Calculated properties

[GGA-PBEsol] CoNbRh₂ (P4/mmm, No. 123): density of states within about 0.2 eV of the Fermi energy = 0.705 states/eV per atom, Fermi velocity averaged over the Fermi surface = 4.039 10⁵ m/s
[r²SCAN] MgIrRuCoC (Pmmm): density of states within about 0.2 eV of the Fermi energy = 0.543 states/eV per atom, G_Hill = 139.0 GPa, polycrystalline Young's modulus (Hill) = 349.4 GPa, ν_VRH = 0.257, aggregate compressional wave velocity V_P = 6.354 km s⁻¹, isotropic aggregate V_S = 3.635 km s⁻¹
[PBEsol+SOC] Al₂Hf₂Ir₂MnNi (P-4m2, No. 115): density of states within about 0.2 eV of the Fermi energy = 0.508 states/eV per atom
[HSE] BaBiCaO₆Sn (F-43m, No. 216), external pressure of 9 GPa: density of states within about 0.2 eV of the Fermi energy = 0.091 states/eV per atom
[MN15-L] C₂MoTa (P-6m2, No. 187), strained +6.75% in shear between [0001] and [11-20]: density of states within about 0.2 eV of the Fermi energy = 0.466 states/eV per atom, Fermi velocity averaged over the Fermi surface = 3.880 10⁵ m/s
[r²SCAN] NbO₆Sr₂Ti (C2/m, No. 12): density of states within about 0.2 eV of the Fermi energy = 0.213 states/eV per atom
[GGA-PBEsol] Ag3PSe4 (P-43m): density of states within about 0.2 eV of the Fermi energy = 0.191 states/eV per atom, G_Hill = 11.21 GPa, polycrystalline Young's modulus (Hill) = 31.59 GPa, elastic stiffness coefficient c11 = 66.32 GPa, elastic stiffness coefficient c12 = 53.19 GPa, elastic stiffness coefficient c44 = 16.05 GPa
[r²SCAN] Al₄CuNi (C2/m, No. 12): density of states within about 0.2 eV of the Fermi energy = 0.392 states/eV per atom
[GGA-PBEsol] C₄MoZr₃ (I4/mmm, No. 139), lattice fixed to that of Ti₃MoC₄: density of states within about 0.2 eV of the Fermi energy = 0.307 states/eV per atom
[GGA-PBEsol] AlMnRuZr (F-43m, No. 216): density of states within about 0.2 eV of the Fermi energy = 1.098 states/eV per atom, Fermi velocity averaged over the Fermi surface = 1.679 10⁵ m/s, spin polarisation of the electronic states near the Fermi level = -90.62 %, G_Hill = 80.45 GPa, polycrystalline Young's modulus (Hill) = 209.2 GPa, elastic stiffness coefficient c11 = 256.2 GPa
[r²SCAN] Ge₂NbO₆ (P-31m, No. 162) (remark: doubtful: a missing or small moment may come from starting with too little spin, or none): density of states within about 0.2 eV of the Fermi energy = 0.380 states/eV per atom, G_Hill = 126.7 GPa, polycrystalline Young's modulus (Hill) = 324.9 GPa, elastic stiffness coefficient c11 = 426.9 GPa, elastic stiffness coefficient c12 = 187.8 GPa, elastic stiffness coefficient c13 = 169.4 GPa
[AM05] WCo2 (Fd-3m), spins ferromagnetic: density of states within about 0.2 eV of the Fermi energy = 1.643 states/eV per atom, highest spin moment of any atom = 0.000 μ_B
[r²SCAN] Ba₂InLi₆ (P-3m1, No. 164), uniaxial [0001] strain of -1.5% (remark: doubtful: the k-mesh, or the interpolation on it, may be too coarse): density of states within about 0.2 eV of the Fermi energy = 0.587 states/eV per atom
[HLE17] Sc4AsSe3 (Cmmm), +3% uniaxial strain along [010]: density of states within about 0.2 eV of the Fermi energy = 0.655 states/eV per atom
[HSE] PdPt₃Sn₂Y₂ (P3m1, No. 156): density of states within about 0.2 eV of the Fermi energy = 0.365 states/eV per atom, G_Hill = 56.40 GPa, polycrystalline Young's modulus (Hill) = 148.1 GPa, elastic stiffness coefficient c11 = 227.9 GPa, elastic stiffness coefficient c12 = 113.5 GPa, elastic stiffness coefficient c13 = 83.17 GPa
[r²SCAN] Co₃CuMoTa (R3m, No. 160): density of states within about 0.2 eV of the Fermi energy = 0.902 states/eV per atom, spin polarisation of the electronic states near the Fermi level = -6.48 %, highest spin moment of any atom = 1.904 μ_B